r2SCAN meta-GGA gives the (101) surface of UPdGe (Pnma) (ending in PdGe over U2PdGe) an outward displacement of the outermost Pd atoms relative to the slab centre of -0.34 Å and an outward displacement of the outermost Ge atoms relative to the slab centre of -0.16 Å. r2SCAN+rVV10 with HSE06 band edges gives Bi$_{4}$Cu$_{3}$La$_{3}$ (I$\bar{4}$3d) a p-type Fermi-level pinning energy relative to the valence band maximum of -0.50 eV and an n-type doping limit below the CBM of 0.21 eV. r2SCAN+rVV10 predicts that Nb$_{2}$CoSe$_{4}$S$_{2}$ (C2/m) has a layer thickness d (between outermost atomic centres) of 3.41 Å, a basal spacing of the crystal of 6.09 Å and a minimum interlayer atom–atom distance of 3.54 Å. r2SCAN meta-GGA gives a nitrogen–carbon defect pair ($\mathrm{N_{O}}$–$\mathrm{C_{O}}$) in low quartz (SiO$_{2}$) (remark: C_O–N_O(-1) has rearranged away from the named sites; C_O–N_O(-1) may not be converged) a complex binding energy for $\mathrm{C_{O}}$[0] + $\mathrm{N_{O}}$[-1] -> ($\mathrm{C_{O}}$-$\mathrm{N_{O}}$)[-1] (positive = bound) of 0.84 eV. r2SCAN meta-GGA predicts that the (10-11) surface of TmFe4B (P6/mmm, No. 191) (outermost layer Tm, subsurface Fe) has a workfunction of 3.25 eV. r2SCAN meta-GGA gives the dilute limit of Ru doping in beta1-AlCu$_{3}$ (Fm$\bar{3}$m) (remark: it replaces Cu) a dissolution enthalpy under solute-saturated conditions of 1.04 eV and a ΔV of 2.8 Å³ per solute atom. HSE06 hybrid DFT gives a configurationally random alloy of Zn$_{0.125}$Mg$_{0.875}$GeP$_{2}$ (I$\bar{4}$2d) a theoretical energy gap of 2.10 eV. r2SCAN meta-GGA gives a (110)-oriented Ir$_{2}$Y$_{5}$ surface (C2/c) (Y termination above Ir) a workfunction of 2.97 eV.